Computed values

We ran the study of a defect (r²SCAN, against HSE06's band edges) on interstitial H in SrSi3O7 in P21 and found that its defect's formation energy in mid-gap, under the growth that favours it is 0.57 eV. When Cu3 Sb1 in #14 is calculated with DFT-r2SCAN, the formation energy is 0.1 eV/atom. Measurements on Cu3 Sb1 (phase not stated) find a formation enthalpy of -2.5 kcal/mol (298 K). We ran DFT-r2SCAN on Al1 Ge2 Hf3 La1 O18 Sr5 in #5 (remark: without LO-TO splitting) and found that its highest zone-center phonon frequency is 827 cm-1. We ran r²SCAN+rVV10 on cubic antiperovskite Ba₃SnO and found that its elongation of the equilibrium shape is 1, its flatness of the equilibrium shape is 1, its mean surface energy of the equilibrium shape is 0.67 J/m², its formation energy of a 5 nm particle is -1.504 eV per atom and its sphericity of the equilibrium shape is 0.95. We ran r²SCAN0 on Ba7 Br48 Ca16 Hg1 in #157 (without spin polarization) and found that its formation energy is -2.4 eV/atom. We ran DFT-r2SCAN on the (211) surface of Ti2TcFe in P4/mmm and found that its surface energy is 2.7 J/m2. We ran DFT-HSE06 on LiB6C in Amm2 and found that its calculated band gap is 2.0 eV. When Mo2OsIrN in Pmma is calculated with DFT-r2SCAN, the volume is 13 Å³/atom. We ran DFT-r2SCAN on BiHf17Ti6O48 in Cm and found that its density is 8.98 g/cm³, its energy above competing phases is 44 meV/atom and its cohesive energy is 7.35 eV/atom. We ran r²SCAN+U+rVV10 on PbFe₇(SO₄)₈(OH)₇·H₂O in #1 and found that its volume is 11 Å³/atom. When Ge3 Nb4 V1 in #140 is calculated with DFT-r2SCAN, the volume is 16 Å³/atom. We ran DFT-r2SCAN on O9 V5 in #2 (remark: the magnetic order is undecided) and found that its largest atomic moment is 1.18 μB, its magnetisation is 0.54 T, its size of the spin polarisation at Fermi level is 100 % and its lead of parallel spins over the best other order is 4 meV per magnetic atom.